Calculated properties

Q: What does r²SCAN+D3(BJ) give for Rb<sub>4</sub>CdP<sub>2</sub> in R-3m, No. 166?
A: The theoretical band gap is 1.0 eV.

Task: estimate the HISS+SOC result for the (11-20) surface of SrZnGa in P63/mmc (4.5 Å film).
Answer: theoretical band gap 0.0 eV

Task: estimate the rVV10 result for a 2D form of cobalt(II) hexafluoroantimonate in P-1, No. 2 (2 layers).
Answer: theoretical band gap 0.9 eV

Q: What does HSE06 give for Cu<sub>2</sub>HgSiS<sub>4</sub>(100) surface in I-42m, No. 121 (8.1 Å film)?
A: The theoretical band gap is 0.0 eV.

Task: estimate the rSCAN result for Ta<sub>3</sub>C<sub>2</sub>N in Ama2, No. 40.
Answer: theoretical band gap 0.0 eV

Q: What does PBEsol+DMFT give for a sheet of Mg2NiBr6 in C2/m (1 layer)?
A: The theoretical band gap is 4.7 eV.

Task: estimate the PBEsol+DMFT result for Zr<sub>2</sub>Ti<sub>2</sub>N<sub>3</sub> in C2/m, No. 12.
Answer: theoretical band gap 0.0 eV

Q: What does HSE06 give for the (100) surface of Pt4Cu3Sn in I4/mmm (6.0 Å film)?
A: The theoretical band gap is 0.0 eV.